At the hybrid DFT (HSE06) level, a Ni<sub>i</sub> center in monoclinic gallia (defect charge +2, spin magnetic moment 2 μ<sub>B</sub>) shows a distance from Ni to O (the nearest O) of 1.91 Å, a stretching force constant between Ni and O (the nearest O) of 10.0 eV/Å², a distance from Ni to O (the 2nd to 3rd nearest O) of 1.99 Å, a stretching force constant between Ni and O (the 2nd to 3rd nearest O) of 6.4 eV/Å², a distance from Ni to O (the 4th to 5th nearest O) of 2.09 Å and a stretching force constant between Ni and O (the 4th to 5th nearest O) of 2.9 eV/Å².
At the DFT (r2SCAN) level, Ni on Hf's site in monoclinic HfO2 (P21/c) (charge -2, 2 unpaired electrons) shows a distance from Ni to O (the 4th nearest O) of 2.17 Å, a stretching force constant between Ni and O (the 4th nearest O) of 0.2 eV/Å², a distance from Ni to O (the 5th nearest O) of 2.26 Å, a stretching force constant between Ni and O (the 5th nearest O) of -1.2 eV/Å², a distance from Ni to O (the 6th nearest O) of 2.29 Å and a stretching force constant between Ni and O (the 6th nearest O) of -1.0 eV/Å².